Calculated properties

Formula & Space group & Theory & Remark & Result & measured \\
\hline
Mg3Pt2Ge2 & Pbcm & DFT-r2SCAN & - & Pt 5d orbital occupancy per atom 9.2; mean energy of the filled platinum 5d states measured from the Fermi level -4.24 eV; Ge 4s orbital occupancy per atom 1.6; mean energy of the filled germanium 4s states measured from the Fermi level -9.37 eV; Ge 4p orbital occupancy per atom 3.6; mean energy of the filled germanium 4p states measured from the Fermi level -3.81 eV & - \\
Ba6 C13 Ca6 Mg1 O39 & R3 & r2SCAN shifted to the HSE06 gap & - & long-wavelength refractive index 1.66; electronic part of the relative permittivity (εel) 2.75; real refractive index (589 nm) 1.67; birefringence Δn at long wavelengths 0.147; optical birefringence at 589 nm 0.154; Abbe's number 66 & Ba6 C13 Ca6 Mg1 O39 (benstonite, R-3): refractive index 1.69 (at 589 nm, in the basal plane) \\
Ir3 Rh3 Sc2 & Pmmm & DFT-r2SCAN & - & density of states at the Fermi energy including spin-orbit interaction 1.00 per eV per atom; cohesive energy per atom with spin-orbit coupling (SOC) 6.02 eV/atom & - \\
K1 N2 P1 & I-42d & DFT-r2SCAN & - & m* of holes parallel to the (001) plane 1.2 m₀; hole effective mass along c 0.89 m₀ & - \\
Al12 Au1 Mg16 & Cm & DFT-r2SCAN & - & minimum Au–Al interatomic distance 2.64 Å; Al–Al nearest-neighbor distance 2.65 Å; minimum Mg–Au interatomic distance 2.83 Å; minimum Mg–Al interatomic distance 2.84 Å; Mg–Mg nearest-neighbor distance 3.01 Å & - \\
Ir9 Sc2 Ta1 & P4/mmm & DFT-r2SCAN & - & unscreened plasma energy of the conduction electrons 5.36 eV; lowest unscreened intraband plasma energy over electric-field directions 4.99 eV; lowest plasmon energy ħω_pl 13.42 eV; solar absorptance of an opaque sample 37 %; VLT (10 nm film) 20 %; spectral extent of optical hyperbolicity 0.00 eV & - \\
B3 Ni1 Ta1 & Cmcm & DFT-r2SCAN & metallic, and in good metals electrons carry most of the heat & B/G ratio 2.33; longitudinal sound velocity vL 6.69 km s⁻¹; sound velocity vT (shear mode) 3.49 km s⁻¹; mean acoustic wave velocity 3.91 km s⁻¹; Debye temperature (ΘD) 564 K; minimum lattice contribution to the thermal conductivity 1.8 W/(m K) & - \\
As5 Ba8 H1 & I-4 & r2SCAN+rVV10 & - & energy above hull (E_hull) 18 meV per atom; cohesive energy 3.81 eV/atom; ρ 5.09 g/cm³ & - \\
Pr2Ni5B4 & C2/m & DFT-r2SCAN & - & incompressibility 154 GPa & - \\
Br16 Ir3 Sc12 & P-1 & r2SCAN+rVV10 & - & C24 -1.3 GPa; C25 0.1 GPa; C26 -0.7 GPa; C34 0.9 GPa; C35 0.9 GPa; C36 0.3 GPa & - \\
Cd1 O11 P4 & P-1 & r2SCAN shifted to the HSE06 gap & - & refractive index for 589 nm light polarised at an angle of 45° to the b-axis 1.58; refractive index (589 nm, 9° from c) 1.59; n (λ = 589 nm, E at 54° to a) 1.60 & - \\
MnSb4S7 & C2/m & DFT-HSE06 & - & theoretical band-gap energy 1.16 eV & - \\
Ba2 Ga1 Sn3 & Pmm2 & DFT-r2SCAN & - & Ba 5d projected DOS at the Fermi level (states/eV per Ba atom) 0.53; Ga 4s projected DOS at the Fermi level (states/eV per Ga atom) 0.12; Ga 4p projected DOS at the Fermi level (states/eV per Ga atom) 0.41; Sn 5s projected DOS at the Fermi level (states/eV per Sn atom) 0.13; Sn 5p projected DOS at the Fermi level (states/eV per Sn atom) 0.40 & - \\
Cu1 Ga6 Y1 & P4/mmm & DFT-r2SCAN & - & resistivity × MFP, worst axis 35.4 ×10⁻¹⁶ Ω m² & - \\
Mn2 Pt1 Te6 & P-31m & r2SCAN+rVV10 & - & average net Bader charge per Mn atom 0.85 e; average net Bader charge per Pt atom -0.38 e; average net Bader charge per Te atom -0.22 e & - \\
CsErSnI6 & P312 & r2SCAN+rVV10 & - & Vzz at the Cs nucleus -1.18 ×10²¹ V/m²; Cs-site field-gradient asymmetry parameter 0.00; Cs quadrupolar coupling magnitude 0.098 MHz; highest-frequency Cs NQR line 0.021 MHz; Vzz at the Sn nucleus -0.63 ×10²¹ V/m²; Sn-site field-gradient asymmetry parameter 0.00 & - \\
Mg24 Tm5 & I-43m & DFT-r2SCAN & - & plasma frequency 2.81 eV; r.m.s. Fermi speed 3.33 ×10⁵ m/s; interconnect figure of merit ρλ 24.5 ×10⁻¹⁶ Ω m² & - \\
Mg2Pt2Al3 & C2/m & DFT-r2SCAN & - & imaginary part of the dielectric constant due to interband transitions at 0.5 eV 62; imaginary part of the dielectric constant due to interband transitions at 0.75 eV 39; imaginary part of the dielectric constant due to interband transitions at 1 eV 24; imaginary part of the dielectric constant due to interband transitions at 1.25 eV 16; imaginary part of the dielectric constant due to interband transitions at 1.5 eV 16; imaginary part of the dielectric constant due to interband transitions at 2 eV 20 & - \\
Bi1 Ca3 Pt8 & R3m & DFT-r2SCAN & - & theoretical band-gap energy 0.00 eV & - \\
Al1 Mg14 Si1 & P-6m2 & DFT-r2SCAN & - & Re εr at 633 nm wavelength -34; imaginary dielectric function ε2(633 nm) 17 & - \\
rock-salt magnesium telluride & - & r2SCAN+rVV10 & - & average net Bader charge per Mg atom 1.65 e; average net Bader charge per Te atom -1.65 e & - \\
Co1 Hf3 Te2 Ti3 & P-62m & DFT-r2SCAN & - & unscreened plasma energy of the conduction electrons 3.04 eV; lowest unscreened intraband plasma energy over electric-field directions 1.36 eV; lowest plasmon energy ħω_pl 18.72 eV; quasi-static Q_LSPR (−ε1/ε2) at 633 nm 0.13; solar absorptance of an opaque sample 43 %; VLT (10 nm film) 25 % & - \\
Ta4 Ti3 W2 & P-1 & DFT-r2SCAN & - & density of states at the Fermi energy including spin-orbit interaction 1.11 per eV per atom; cohesive energy per atom with spin-orbit coupling (SOC) 6.58 eV/atom & - \\
P3 S4 Se1 Y8 & R-3m & DFT-r2SCAN & - & enthalpy of formation -2.15 eV/atom & - \\